HSE06 gives a neutral Se-on-Te antisite (site 3 of 7) in Sn4Ge4SeTe7 (space group P1) (32-atom cell, from the pure elements) (remark: doubtful: it includes the strain energy of another functional's geometry) an energy of formation of -0.1 eV.

mTASK gives a (10-11) film of Rb2HfCl6 (about 12 Å thick ({111} on the underlying cubic axes), with Tl for the outermost Rb) a theoretical min. direct gap of 5.734 eV.

PBEsol gives a (10-10)-oriented trigonal Ti<sub>2</sub>TaC<sub>3</sub> surface (space group P-3m1) (10.7 Å film) a surface energy of 4.1 J m⁻².

MACE-MPA-0 (machine-learned potential) gives neutral Sb<sub>Y</sub> (next to 3 As and 3 Te) in rhombohedral Y<sub>8</sub>SbAs<sub>3</sub>Te<sub>4</sub> (space group R-3m) (32-atom cell, from the pure elements) an energy of formation of 3.4 eV.

PBEsol gives Pb substituting for Zr (next to 6 N) in HfZr3CN3 (space group P4mm) (1 in 12) a ΔE<sub>sub</sub> of 7.0 eV.

GAM predicts that a (100)-oriented tetragonal Al<sub>2</sub>Ag<sub>2</sub>La surface (space group P4/nmm) (13.2 Å film) has a work function of 3.6 eV.

mBJ gives neutral Li<sub>i</sub> in rhombohedral HfSrO<sub>3</sub> (space group R-3) (30-atom cell) a net spin magnetisation per cell of 1 μ_B and a largest local magnetic moment (spin contribution) of 0.053 μ_B.

r2SCAN+SOC predicts that KPdH (space group Cmcm) has a theoretical min. direct gap of 1.053 eV.